Pt₂SnVSe₈ (C2/m, monoclinic), sheet, 2 layers
functional: rVV10
magnetic moment: 0.1 μB per atom

Al₃Ni₂Nb (P4/mmm, tetragonal), neutral vacancy on the Nb sublattice, 24-atom cell, from the pure elements
functional: MACE-MPA-0 (machine-learned potential)
E_form: 1.9 eV

BiAgMg, (110) film, about 12 Å thick, with Hg for the outermost Ag
functional: optB88-vdW
density of electronic states g(E) within roughly 0.2 eV on either side of the Fermi level: 0.432 states/eV per atom

GaAl₅Pd₂Ni₈ (I4/mmm, tetragonal)
functional: PET-OMat-S (machine-learned potential)
volume: 12 Å³ per atom

Zr2PdNi2, (100) film, about 10 Å thick (on the ordered crystal's own axes), with Fe for the outermost Ni
functional: HSE06
density of electronic states g(E) within roughly 0.2 eV on either side of the Fermi level: 0.527 states/eV per atom
spin polarization P close to the Fermi level: -5.05 %
largest on-site spin moment: 3.181 Bohr magnetons

Mo₂WSn₂S₁₀ (P1, triclinic), neutral vacancy on the S sublattice (site 3 of 6), 30-atom cell, from the pure elements
functional: LDA
remark: doubtful: it includes the strain energy of another functional's geometry
E_form: 1.6 eV

Mo₃W₂Nb₃ (P1̄, triclinic)
functional: HISS
density of electronic states g(E) within roughly 0.2 eV on either side of the Fermi level: 0.394 states/eV per atom

MgAu₂Pd₃ (Cmmm, orthorhombic)
functional: EAM (force field)
remark: doubtful: it relaxed to a cell whose proportions differ from the given one's by over 8%
bulk modulus K: 137 GPa

In₂Ba₂O₅ (C2/m, monoclinic)
functional: MACE-MPA-0+D3(BJ) (machine-learned potential)
remark: without LO-TO splitting
highest optical phonon frequency at Γ: 533 cm-1

Sn₂NiSrGe (I4mm, tetragonal), neutral vacancy on the Ge sublattice, 25-atom cell, from the pure elements
functional: AM05
remark: doubtful: it includes the strain energy of another functional's geometry
E_form: 1.6 eV

Y3CoTe (P21/m), (110) surface, 10.4 Å film
functional: HSE06
density of electronic states g(E) within roughly 0.2 eV on either side of the Fermi level: 0.625 states/eV per atom

SnSi7 (I-42m), Ga substituting for Sn, 1 in 4
functional: PBEsol
ΔE_sub: 0.2 eV

InVTi (I4mm, tetragonal)
functional: PBEsol
calculated energy gap: 0.0 eV

Sn₂AgAs₃ (Cc, monoclinic), Ge atom occupying an As lattice site (site 1 of 3), 1 in 18
functional: PET-OMAD-S (machine-learned potential)
ΔE_sub: 0.4 eV

Al₈YCa₃ (P3m1, trigonal), neutral Al-on-Ca antisite (next to 12 Al, 1 Ca and 3 Y), 36-atom cell
functional: HISS
density of electronic states g(E) within roughly 0.4 eV on either side of the Fermi level: 0.428 states/eV per atom

Co₂ScLaGeSi (Imm2, orthorhombic)
functional: MACE-MPA-0 (machine-learned potential)
remark: doubtful: it relaxed to a cell whose proportions differ from the given one's by over 8%
G_VRH: 38.93 GPa
Hill-averaged Young's modulus: 99.32 GPa
highest zone-center phonon frequency of the computed cell: 340.4 cm-1
energy of mixing ΔE_mix (reference states: La₂Co₂GeSi and Sc₂Co₂GeSi, both in space group P4mm): 37.44 meV/atom
Poisson's ratio from the Hill-averaged bulk and shear moduli: 0.276
isotropic aggregate VP: 4.546 km/s

(110) ordered Mg₀.₅Hg₀.₅Se surface (I4̄2d, tetragonal), 8.5 Å film
functional: r²SCAN
calculated energy gap: 1.9 eV

MoMnIn₂O₆ (R3, rhombohedral)
functional: r²SCAN
volume: 12 Å³ per atom

BaPtGa3 (I4mm), neutral Ga-on-Pt antisite, 25-atom cell
functional: PBEsol
density of electronic states g(E) within roughly 0.4 eV on either side of the Fermi level: 0.470 states/eV per atom

(010) AgLaSrSTe₂ surface (Cmcm, orthorhombic), 7.2 Å film
functional: HSE06
ionization potential: 4.6 eV

SnAlNb₆ (Pm3̄, cubic)
functional: HSE06
calculated energy gap: 0.0 eV

(110) ZnCuTi₄ surface (P4/mmm, tetragonal), 8.2 Å film
functional: r²SCAN
density of electronic states g(E) within roughly 0.2 eV on either side of the Fermi level: 1.371 states/eV per atom

RhRb₂Cs₂O₄ (Cm, monoclinic)
functional: r²SCAN
remark: doubtful
direction-averaged hole mass mh (harmonic mean): 3.370 m_e

IrLaGe (P6₃/mmc, hexagonal), neutral H interstitial defect, 24-atom cell
functional: OFR2
density of electronic states g(E) within roughly 0.4 eV on either side of the Fermi level: 0.768 states/eV per atom

AuLaAs (P6₃/mmc, hexagonal)
functional: HSE06
density of electronic states g(E) within roughly 0.4 eV on either side of the Fermi level: 0.531 states/eV per atom

ZnSiAsP (I2₁2₁2₁, orthorhombic)
functional: DSH
calculated energy gap: 1.8 eV

VScSb, (001) film, about 13 Å thick (on the ordered crystal's own axes), with Y for the outermost Sc
functional: PBEsol+DMFT
maximum long-time d-shell magnetic moment in the paramagnetic phase: 0.979 Bohr magnetons
highest instantaneous on-site magnetic moment of the d electrons: 2.206 Bohr magnetons
effective mass enhancement: 1.514

LaIr2In2 (I4/mmm), (100) surface, 4.3 Å film
functional: r²SCAN
⟨dNN⟩: 2.664 Å
slab thickness d between the centres of the outermost atoms: 2.476 Å
shortest interatomic contact: 2.451 Å

LaPdGe2 (Cmcm)
functional: HSE06
volume: 21 Å³ per atom

rock salt ScSe, Zn atom occupying a Sc lattice site, 1 in 16
functional: MACE-MPA-0 (machine-learned potential)
ΔE_sub: 2.3 eV

Pd2Al (I4/mmm), (101) surface, 14.1 Å film
functional: LDA
remark: doubtful: it includes the strain energy of another functional's geometry
surface energy σ: 2.1 J m⁻²

Ga₂Ag₈Sb (C2/m, monoclinic)
functional: PBEsol+D3(BJ)
remark: doubtful: the k-mesh, or the interpolation on it, may be too coarse
density of electronic states g(E) within roughly 0.4 eV on either side of the Fermi level: 0.302 states/eV per atom